Calculated properties

formula, space group, method, remark, net moment [μB per atom]
HfMn26Co27, Pm-3m, r2SCAN, -, 1.97
monoclinic Cr8TiSn7As8O48, #5, r²SCAN+U, the magnetic order is undecided, 0.00